Al3 As5 Ga2 (space group I-4m2, No. 119) by PBEsol+D3(BJ) → cell volume per atom 23 Å³ per atom